compound	theory	remark	base-10 logarithm of the forward reaction rate constant in s⁻¹ at 200 °C	base-10 logarithm of the forward reaction rate constant in s⁻¹ at 300 °C	base-10 logarithm of the forward reaction rate constant in s⁻¹ at 400 °C
elementary step AlH(N(CH3)2)* → AlH* + N(CH3)2* over the Al/Ir-terminated IrAl(110) slab	harmonic transition-state theory on optB88-vdW//rev-vdW-DF2	the same calculation in rev-vdW-DF2 missed its lab check on barriers; a bond is so stretched that an adsorbate may be little more than its pieces; the barrier may be far too high, as the path may not begin at the reactant's lowest pose	-0.3	1.7	3.1